Calculated properties

XeCl<sub>4</sub> in I4/m, at 4 GPa | HLE17 | hole eff. mass (directional harmonic avg.): 1.655 m0
layered hexagonal MgMoN<sub>2</sub>, +1% uniaxial strain along [11-20] | TASK | hole eff. mass (directional harmonic avg.): 0.388 m0
SOI<sub>2</sub> in P2<sub>1</sub>/m, on the lattice of SOBr2 | r2SCAN+D4 (remark: doubtful) | hole eff. mass (directional harmonic avg.): 0.424 m0
C<sub>20</sub>H<sub>16</sub>Br<sub>2</sub> in P-1, at 1.5 GPa | r2SCAN+D3(BJ) (remark: doubtful) | hole eff. mass (directional harmonic avg.): 3.176 m0
NiO (nickel(II) oxide) in R-3m | PBEsol+SOC (remark: doubtful) | hole eff. mass (directional harmonic avg.): 0.911 m0; vs lab value: NiO (rocksalt, Fm-3m): hole mass 6 m_e
C<sub>6</sub>H<sub>12</sub>N<sub>2</sub>PdS<sub>4</sub> in P-1, at 4.5 GPa | rVV10 | hole eff. mass (directional harmonic avg.): 2.100 m0
Pb<sub>3</sub>SnTe<sub>4</sub> in C2/m, +1% biaxial strain in the (001) plane | DFT (r2SCAN) (remark: doubtful) | hole eff. mass (directional harmonic avg.): 0.103 m0
MgCdSe2 in P-4m2 | MS0 | hole eff. mass (directional harmonic avg.): 0.461 m0
In<sub>2</sub>GaAlP<sub>4</sub> in R3m, -0.8% biaxial strain in the (0001) plane | DFT (r2SCAN) | hole eff. mass (directional harmonic avg.): 0.262 m0 | strain-induced change in total energy: 1.659 meV per atom | average of the two in-plane principal stresses (tension taken as positive): -1.384 GPa
CaMgTi<sub>4</sub>O<sub>10</sub> in Amm2 | r2SCAN+D3(BJ) | hole eff. mass (directional harmonic avg.): 2.425 m0
Fr<sub>3</sub>HCl<sub>2</sub> in P-3m1 | DFT-PBEsol (remark: doubtful) | hole eff. mass (directional harmonic avg.): 5.383 m0
BaNb2O6 in Pmma, +2.4% biaxial strain in the (001) plane, other dimensions held | DFT-PBEsol (remark: doubtful) | hole eff. mass (directional harmonic avg.): 2.916 m0